With LC-ωPBE-D3(BJ)/SMD//B3LYP-D4, we obtain for the attack of H$_3$PO$_4$ on Si(OH)$_3$-OAl(OH)$_2$(H$_2$O) (a cluster representing aluminum silicate) that breaks the Si–O bond in water (3 further explicit waters, etchant at 1 mol/L, associative path) (remark: this method missed its lab check; includes the metal's uptake of water; the metal may hold too few waters; forms with a further bridge, which can be much lower, were left out) a Gibbs energy of the product complex relative to the separated reactants (25 °C) of -8.1 kJ/mol. With HSE06 hybrid DFT, we obtain for a TiN(111)/orthorhombic Hf$_{0.5}$Zr$_{0.5}$O$_2$/TiN(111) heterostructure with one O atom replaced by H (0.9 Å from the electrode's outer plane at interface 1, at a site bonded to 3 Ti + 1 Zr, 6.3×10¹³ per cm²) (remark: one site in one model; the oxide holds a little charge at the Fermi level; includes a false magnetism of the electrode; only its sign was checked against measurements) a shift of the electron barrier (positive if the effective work function rises) of 0.03 eV. With RPBE on r2SCAN+rVV10 geometries, we obtain for Ru single atom + 2 V_S (adjacent, both top layer) in free-standing 1H-WS$_2$ monolayer (remark: not checked against measurements; assumes that the spin changes freely) a barrier to pass through the sheet from where it lands (from above) of 3.69 eV and a barrier to pass through the sheet from where it lands (from below) of 1.57 eV. Calculations on gaseous SnH3(SiH3)⁻ (doublet, anion of: trihydrido(silyl)tin) with ωB97X-D3(BJ) (remark: the ion is at best metastable) yield a highest Hirshfeld spin population on one lone H on the central Sn of 0.17 and a Hirshfeld spin population on the silyl ligand of 0.44. Calculations on an O atom (bonded to 2 In, 1 Ga and 1 Zn; 2.99 Å from the defect) at an O vacancy holding one H (charge -1; as H on metal; the missing O was bonded to 1 In, 1 Ga and 1 Zn; nearest metals Ga at 1.4 Å, In at 1.7 Å, Zn at 2.2 Å, Zn at 3.3 Å and In at 3.5 Å) in InGaZnO$_4$ in the amorphous phase with HSE06 on r2SCAN geometries (remark: such values missed their lab check; a learned potential made the glass; metals trap two of the electrons, and in HSE06 such forms are almost never as stable as charge +1) yield a quadrupole coupling C_Q of ¹⁷O of -1.48 MHz. Calculations on Cu at the (11$\bar{2}$3)[1$\bar{1}$00] symmetric tilt boundary in hexagonal close-packed Ru (substituting for Ru, 1.21 solute atoms per nm²) with r2SCAN + Landauer transport (remark: this method missed its lab check on pure metals' clean boundaries; may not be converged) yield a specific resistance added to the clean boundary's of -0.001 fΩ m², a specific resistance of 0.648 fΩ m², a mean electron reflection probability of 53.0 % and a Landauer conductance per area of 0.8183 ×10¹⁵ S/m². Calculations on P(OEt)3 adsorbed on α-cristobalite SiO2(101) with 4.9 single silanols per nm² (coverage 0.61 per nm², intact) with r2SCAN+rVV10 yield a shortest hydrogen bond (O-H···O, from the surface's H to the acceptor) of 1.71 Å, a largest change in C-O bond length on adsorption of 0.020 Å and a largest change in P-O bond length on adsorption of 0.011 Å. Calculations on the gas-phase reaction Ta(NtBu)(NEt2)3 → Ta(NtBu)(NHEt)(NEt2)2 + C2H4 with r2SCAN-D4//PBE0-D3(BJ) (remark: not checked against measurements) yield an activation enthalpy at 298 K (one step) of 267.6 kJ/mol. Calculations on thermal ALD of TiAl on Al-terminated γ-TiAl(110) from Ti(C6H6)2, then Al(N(CH3)2)3, then H2 (doses: 10 Pa for 2 s then 100 Pa for 10 s then 100 Pa for 10 s, with 5 s purges) with a mean-field microkinetic model on RPBE//rev-vdW-DF2 (worse than guessing on published processes) (remark: this model missed its lab check; the model has no sink for the precursor's carbon, so any that stays limits growth; saturation is unsure, as dense layers rebuild the surface; no growth of TiAl, with solid TiC favoured; that may be false, as this functional puts deposition too far uphill; not yet steady) yield a net Al growth per cycle (200 °C) of 0.020 atoms/nm², a net Ti growth per cycle (200 °C) of 0.00 atoms/nm², a net Al growth per cycle (400 °C) of 0.029 atoms/nm² and a net Ti growth per cycle (400 °C) of 0.00 atoms/nm². Calculations on gaseous Al(NEtMe)3 (name: tris(ethylmethylamido)aluminium) with ωB97X-D3(BJ) yield a Al-N distance (center to ligand) of 1.780 Å, a smallest N-Al-N angle of 119 degrees and a largest N-Al-N angle of 121 degrees. With r2SCAN meta-GGA, we obtain for a Ga atom (bonded to 4 O; 2.91 Å from the defect) at an O vacancy holding two H (charge 0; as two H on metals; the missing O was bonded to 3 In and 1 Ga; nearest metals Ga at 1.9 Å, In at 2.2 Å, In at 2.3 Å, In at 2.5 Å and In at 3.4 Å) in amorphous In-Ga oxide (In:Ga = 2:1) (remark: such values missed their lab check; a learned potential made the glass) a quadrupole coupling C_Q of ⁷¹Ga of 19.0 MHz and a field-gradient asymmetry η of 0.56. Calculations on an In atom (bonded to 6 O; 2.99 Å from the defect) at an O vacancy holding two H (charge 0; as two H on metals; the missing O was bonded to 3 In; nearest metals In at 1.7 Å, In at 2.3 Å, In at 2.3 Å, In at 3.1 Å and In at 3.6 Å) in a-In–Ga–Zn–O with cation ratio In:Ga:Zn = 10:1:1 with r2SCAN meta-GGA (remark: such values missed their lab check, which had only other elements; a learned potential made the glass) yield a quadrupole coupling C_Q of ¹¹⁵In of 187 MHz and a field-gradient asymmetry η of 0.59. With optB88-vdW//r2SCAN+rVV10, we obtain for MoCl5 adsorbed on bare Ir(111) surface (1.02 nm² cell) (remark: not checked against measurements) a molecular adsorption energy (negative if bound) of -3.37 eV. Calculations on tetraisopropoxohafnium adsorbed on amorphous Al$_2$O$_3$ surface with an OH density of 7.2 nm⁻² (2.22 nm² cell, gas at 10 Pa) with transition-state theory on HSE06-D3(BJ)//r2SCAN+rVV10 (remark: not checked against measurements; includes a surface proton's move; one patch of a glass that a learned potential made; the slab has a lower form) yield a log10 of the equilibrium fractional coverage by the intact molecule, ignoring reactions (250 °C) of 0.0. Calculations on a surface Si atom (bonded to 3 Si, and to I of the adsorbate; 0.5 Å below the adsorbate-free surface's top heavy atom; one of 3 alike) beside reacted TiI4 (split into I3Ti (on Si) and I (on Si)) on p(2×2) asymmetric-dimer reconstruction of clean Si(100) (coverage 0.85 per nm²) with r2SCAN ΔSCF on r2SCAN+rVV10 geometries (remark: its lab check passed, but had no case like this; other products may be lower) yield a core-level Si 2p3/2 binding energy (from the vacuum level of the adsorbate-free surface, calibrated to one measured line) of 105.00 eV, a core-level Si 2p3/2 binding-energy shift (relative to the substrate's own line) of 0.76 eV, an initial-state part of the Si 2p3/2 shift (relative to the substrate's own line) of 0.80 eV and a final-state (screening) part of the Si 2p3/2 shift (relative to the substrate's own line) of -0.04 eV. With CCSD(T) with measured sublimation enthalpies, we obtain for the reaction Rh(EtCp)(CO)2(g) → Rh(s) + cyclo[C(CHCH3)CHCHCHCH](g) + 2 CO(g) + 1/2 H2(g) a reaction enthalpy at 298 K of 1.85 eV. Calculations on a vertical stack of monolayer PtS$_2$ (top) and polar monolayer CuInP$_2$S$_6$ (bottom) (√3×√3 on 1×1 cells, rotated by 30°, the polar layer strained to fit, the polar layer's dipole towards PtS2, which lies on its side with the Cu) with rev-vdW-DF2 with spin-orbit coupling (remark: not checked against measurements) yield a calculated band gap of 1.22 eV. With r2SCAN with half a core hole, we obtain for an O atom (neighbours Zn at 1.92 Å (which has 4 O), Zn at 1.96 Å (4 O), Zn at 2.04 Å (5 O), In at 2.21 Å (5 O)) in amorphous In-Zn oxide (In:Zn = 1:1) (defect-free, quenched sample 4, 1 eV broadening, energy scale calibrated to ZnO's measured peak) (remark: not checked against measurements; a learned potential made the glass) a peak cross-section of the O K-edge absorption (1st of 3 peaks) of 1.06 Mb, a peak cross-section of the O K-edge absorption (2nd of 3 peaks) of 1.06 Mb and a peak cross-section of the O K-edge absorption (3rd of 3 peaks) of 0.72 Mb. With CCSD(T)//ωB97X-D3(BJ), we obtain for the gas-phase dissociative electron attachment e⁻ + MoHCl2 → MoHCl⁻ + Cl (remark: not checked against measurements) a thermochemical threshold energy at 0 K of 2.06 eV. With DFT-LDA, we obtain for rock salt AlN with Zn on 25% of the cation sites and Ti on 25% of the cation sites (stress-free, one quasi-random Al24Zn12Ti12N48 cell) (remark: not checked against measurements) a lattice constant a of 4.128 Å. With HSE06 hybrid DFT, we obtain for V$_3$GeN in Cmcm (r2SCAN structure, axes a < c < b) (remark: a lower, magnetic state may exist) a mean Fermi velocity of 3.98 ×10⁵ m/s. Calculations on gaseous GeMe3(NCO) (name: (isocyanato)trimethylgermane) with ωB97M-V without VV10//ωB97X-D3(BJ) (remark: not checked against measurements) yield a mean static electronic polarizability of 13.2 Å³. With rev-vdW-DF2 on r2SCAN+rVV10 geometries, we obtain for single Ru atom on free-standing ML 1T-HfS$_2$ with a top-bottom S vacancy pair at the shortest possible separation (remark: not checked against measurements; leaving the opening costs more) a barrier to pass through the sheet from where it lands of 1.34 eV. Calculations on CH$_3$Cl on the Si-terminated (110) surface of Mo$_5$Si$_3$ with detailed balance with unit sticking on rev-vdW-DF2 (remark: this method missed its lab check on binding energies) yield a log10 of the desorption rate constant in s⁻¹ (200 °C) of 11.6, a log10 of the desorption rate constant in s⁻¹ (300 °C) of 12.2 and a log10 of the desorption rate constant in s⁻¹ (400 °C) of 12.6. With PBEsol on r2SCAN geometries, we obtain for dissolved Mn in NiAl in Pm-3m (rich limits set by the pure elements or spontaneous vacancies, ignoring other compounds) (remark: the same calculation in r2SCAN missed its lab check) an equilibrium activation energy of diffusion by Al vacancies, from its most stable site (Ni-rich) of 3.18 eV and an equilibrium activation energy of diffusion by Al vacancies, from its most stable site (Al-rich) of 5.19 eV. With r2SCAN+rVV10, we obtain for Mo6 cluster adsorbed on clean RuAl(110) (unreacted with the surface) (remark: this method missed its lab check; the slab's magnetism may be an artefact) an energy of the heaped or upright form less the flat-lying form of 0.76 eV. With r2SCAN+rVV10, we obtain for a pseudomorphic Re film on Al(100) (1 monolayer) a work function of 5.30 eV, a shortest distance from the first layer to substrate Al of 2.66 Å, a magnitude of the top layer's Hirshfeld spin moment per atom of 0.24 μB and a top layer's d-band centre relative to the Fermi level of -0.78 eV. With rev-vdW-DF2, we obtain for the reaction CH3C(O)CHC(O)O* → CH3C(O)CHCO* + O* on Cu(111) a C-O distance in the transition state (breaking bond) of 2.48 Å, a magnitude of the transition state's imaginary frequency (rigid slab) of 56 cm-1, a net Bader charge on the adsorbate in the transition state of -1.02 e and a zero-point correction to the forward barrier of -0.06 eV. With a collision-limit estimate on PBE0-D3(BJ), we obtain for the gas-phase reaction LaCp2(iPr) → LaCp2 + iPr (remark: not checked against measurements) a log10 of an upper bound on the high-pressure rate constant in s⁻¹ (200 °C) of -4.7, a log10 of an upper bound on the high-pressure rate constant in s⁻¹ (300 °C) of -0.5 and a log10 of an upper bound on the high-pressure rate constant in s⁻¹ (400 °C) of 2.5. With LAK on r2SCAN geometries, we obtain for an O atom (neighbours Ga at 1.86 Å (which has 4 O), Ga at 1.88 Å (4 O), Ga at 1.89 Å (3 O); 3.09 Å from the defect) at an O vacancy holding one H (charge 0; as H on metal; the missing O was bonded to 3 In and 1 Ga; nearest metals Zn at 1.7 Å, Ga at 1.8 Å, In at 2.5 Å, Zn at 2.9 Å and Zn at 3.5 Å) in a-In–Ga–Zn–O with cation ratio In:Ga:Zn = 3:1:2 (remark: not checked against measurements; a learned potential made the glass; this form is never the stable one in HSE06) an isotropic ¹⁷O hyperfine coupling of -65.9 MHz, a principal ¹⁷O hyperfine value (smallest in size) of -56.8 MHz, a principal ¹⁷O hyperfine value (middle in size) of -56.9 MHz and a principal ¹⁷O hyperfine value (largest in size) of -83.9 MHz. With DD-PBE0 on r2SCAN geometries, we obtain for an additional Mo atom in carbon-doped oxide (SiCOH) with one methyl per Si atom (charge +2, Fermi level at mid-gap, mean over cells' lowest sites) (remark: not checked against measurements; the glass is a bond-switching model) a solution energy (against a free Mo atom) of -0.48 eV. Calculations on W_6 cluster on monolayer WS$_2$ (lowest form found, unreacted with the surface) with HSE06+D3(BJ)//r2SCAN+rVV10 (remark: the same calculation in r2SCAN+rVV10 missed its lab check; rests on an intact structure that is metastable against reacting with the surface) yield an energy to split into adsorbed clusters of 4 and 2 atoms of 6.34 eV.